We ran transition-state theory on optB88-vdW//r2SCAN+rVV10 on the reaction OH* + triazole → C2H2N3* + H2O (triazole = 1,2,4-triazole) on amorphous SiO2 surface with an OH density of 4.1 nm⁻² (1.45 nm² periodic slab, gas held at 10 Pa) (remark: r2SCAN+rVV10 missed its lab check on sticking probabilities; one patch of a glass that a learned potential made; the slab has a lower form) and found that its log10 of the net rate per site in s⁻¹ at 150 °C, ignoring competing reactions is -5.5, its log10 of the net rate per site in s⁻¹ at 250 °C, ignoring competing reactions is -3.3, its log10 of the net rate per site in s⁻¹ at 350 °C, ignoring competing reactions is -3.0 and its log10 of the net rate per site in s⁻¹ at 450 °C, ignoring competing reactions is -2.8.